formula	system	theory	remark	result
Si0.5Ge0.5(100)-(2×1), with one Cl on each dimer atom	etch step (*Ge)(*Si)SiCl2 + Cl2(g) → (*Ge)SiCl3 + *SiCl (Cl2 breaking the Si-Si back bond; once the site has reacted with 1 Cl2), 1.22 nm² cell	r2SCAN+rVV10	includes the strain of a crowded layer; one random arrangement of the alloy	length of the new Si-Cl bond in the product (shorter of two) 2.05 Å; length of the new Si-Cl bond in the product (longer of two) 2.10 Å
reaction Hf(MeCp)2(NH2)* + H* → Hf(MeCp)(NH2)* + MeCpH* on Hf/N-terminated HfN(100)	MeCpH: 1-methylcyclopentadiene	rev-vdW-DF2	this method puts whole depositions too far uphill	reaction energy with each species adsorbed separately 0.13 eV
a-InGaZnO (In:Ga:Zn = 2:3:1)	O atom (bonded to 3 In and 1 Ga; 2.55 Å from the defect) at an O vacancy holding one H (charge +1; as H on metal; the missing O was bonded to 3 In and 1 Ga; nearest metals In at 2.3 Å, In at 2.4 Å, Ga at 2.4 Å, In at 2.5 Å and Ga at 2.8 Å)	LAK on r2SCAN geometries	such values missed their lab check; a learned potential made the glass	nuclear quadrupole coupling constant C_Q of ¹⁷O 2.65 MHz
wurtzite gallium mononitride	nearest-neighbor Cd_Ga–Li_i pair, minimum-energy configuration at every charge state	HSE	not checked against measurements	defect relaxation volume for q = 0 12.5 Å³; strain derivative of the formation energy in charge state 0 under tensile biaxial strain in the (001) plane -226 meV/%; dE_f/dε for uniaxial stress ∥ [100] (ε > 0 in tension, q = 0, min. over orientations) -80 meV/%; dE_f/dε for uniaxial stress ∥ [100] (ε > 0 in tension, q = 0, max. over orientations) -70 meV/%